| compound | space group | system | method | remark | result |
|---|---|---|---|---|---|
| Cu3SbSe4 | I-42m | Pt substituting for Sb, 1 in 4 | r2SCAN+D3(BJ) | - | N(E) within ~0.4 eV of E_F 0.367 states/eV per atom |
| IrGe₄ | P3₁21, #152 | platinum atom occupying an iridium lattice site, 1-in-6 replacement | hybrid DFT (HSE06) | - | N(E) within ~0.4 eV of E_F 0.161 states/eV per atom |
| Y₅SiSe₄ | I4/m, #87 | neutral selenium vacancy, 30 atoms per supercell | DFT (r2SCAN) | - | N(E) within ~0.4 eV of E_F 0.412 states/eV per atom |
| SrTcO₃ | Imma, #74 | neutral hydrogen in an interstitial position, 30 atoms per supercell | HSE12s | - | N(E) within ~0.4 eV of E_F 0.327 states/eV per atom |
| Ta₂MoSi₂C₅ | P3m1, #156 | neutral tantalum antisite on the molybdenum site, 40 atoms per supercell | AM05 | - | N(E) within ~0.4 eV of E_F 0.413 states/eV per atom |
| CrNbCN | P4/mmm, #123 | - | DFT (r2SCAN) | - | N(E) within ~0.4 eV of E_F 0.326 states/eV per atom; max. atomic spin moment m_s 2.796 Bohr magnetons |
| Zr₂Fe₂In | P4/mbm, #127 | titanium atom occupying a zirconium lattice site, 1-in-12 replacement | DFT (PBEsol) | - | N(E) within ~0.4 eV of E_F 0.944 states/eV per atom; spin polarisation near the Fermi level -19.40 %; total spin magnetic moment of the cell 15.06 Bohr magnetons; max. atomic spin moment m_s 1.579 Bohr magnetons |
| Pb₄ZnCdSn₂Te₈ | I4/mmm, #139 | - | DFT-LDA | doubtful | N(E) within ~0.4 eV of E_F 0.279 states/eV per atom |
| Fe2Pd | Fd-3m | neutral Fe-on-Pd antisite, 24-atom cell | DFT (r2SCAN) | - | N(E) within ~0.4 eV of E_F 0.603 states/eV per atom; spin polarisation near the Fermi level -55.21 %; total spin magnetic moment of the cell 49.89 Bohr magnetons; max. atomic spin moment m_s 3.122 Bohr magnetons |
| anti-CdI2-type Ti₂O | - | nitrogen atom occupying an oxygen lattice site, N doping level: 25% | SOGGA | doubtful: the average over energy may be far from the value at the Fermi level itself, and can even change the other way | N(E) within ~0.4 eV of E_F 0.537 states/eV per atom |
| TaNb4Ti2C7 | R-3m | - | rev-vdW-DF2 | - | N(E) within ~0.4 eV of E_F 0.327 states/eV per atom |
| WMo₃Fe₈ | P3m1, #156 | neutral iron vacancy (site 1 of 4), 36 atoms per supercell | hybrid DFT (HSE06) | - | N(E) within ~0.4 eV of E_F 0.412 states/eV per atom; spin polarisation near the Fermi level 18.77 %; total spin magnetic moment of the cell 67.48 Bohr magnetons; max. atomic spin moment m_s 3.162 Bohr magnetons |